Computed values

a-SiO2 (4.1 OH/nm²), reaction OH* + CF3C2H4SH → C3H4F3S* + H2O, at a gas pressure of 10 Pa, in a 1.45 nm² simulation cell; transition-state theory on HSE06-D3(BJ)//r²SCAN+rVV10 (remark: r2SCAN+rVV10 missed its lab check on sticking probabilities; an unconfirmed saddle; one patch of a glass that a learned potential made; the slab has a lower form; with estimated vibrations); log10(r_net / s⁻¹) per site at 150 °C, competing reactions neglected -10.0; log10(r_net / s⁻¹) per site at 250 °C, competing reactions neglected -8.3; log10(r_net / s⁻¹) per site at 350 °C, competing reactions neglected -7.2; log10(r_net / s⁻¹) per site at 450 °C, competing reactions neglected -6.3
amorphous Si3N4 film surface with NH2 and NH site densities of 4.3 and 4.3 nm⁻², respectively, reaction N-H* + HfCl4 → N-HfCl3* + HCl at a full inhibitor layer of hexafluoroacetylacetone (enol) (bound by Hhfac + NH2* → C5HO2F6* + NH3; 1.7 per nm²), at a gas pressure of 10 Pa, in a 1.16 nm² simulation cell; transition-state theory on optB88-vdW//r²SCAN+rVV10 (remark: not checked against measurements; its edge-sharing tetrahedra may be unusually reactive; one patch of a glass that a learned potential made; the slab has a lower form; with estimated vibrations); log10(r_net / s⁻¹) per site at 150 °C, competing reactions neglected -11.2; log10(r_net / s⁻¹) per site at 250 °C, competing reactions neglected -9.4; log10(r_net / s⁻¹) per site at 350 °C, competing reactions neglected -8.1
bare ruthenium(0001), reaction HfCpCl3 → Hf(C5H5)Cl2* + Cl* (HfCpCl3 = trichloro(cyclopentadienyl)hafnium), at a gas pressure of 10 Pa, in a 1.01 nm² simulation cell; transition-state theory on rev-vdW-DF2//r²SCAN+rVV10 (remark: this method missed its lab check on sticking probabilities; the adsorbed molecule has a nearly broken bond; the product can fall back, so it assumes a further step that takes 1 s); log10(r_net / s⁻¹) per site at 150 °C, competing reactions neglected -4.9; log10(r_net / s⁻¹) per site at 250 °C, competing reactions neglected -3.9; log10(r_net / s⁻¹) per site at 350 °C, competing reactions neglected -3.2; log10(r_net / s⁻¹) per site at 450 °C, competing reactions neglected -2.7
a-HfO2 (6.7 OH/nm²), reaction [C2H5O]* + HfCl4 → Cl* + [C2H5O]HfCl3 at a full inhibitor layer of ethanol (bound by EtOH + OH* → C2H5O* + H2O; 5.9 per nm²), at a gas pressure of 10 Pa, in a 1.19 nm² simulation cell; transition-state theory on optB88-vdW//r²SCAN+rVV10 (remark: not checked against measurements; from a constrained structure, not a true saddle; in the adsorbed product the ligand only bridges to the surface; one patch of a glass that a learned potential made; the top may be a constrained point on the way into the layer; with estimated vibrations); log10(r_net / s⁻¹) per site at 150 °C, competing reactions neglected -0.7; log10(r_net / s⁻¹) per site at 250 °C, competing reactions neglected -0.7; log10(r_net / s⁻¹) per site at 350 °C, competing reactions neglected -0.6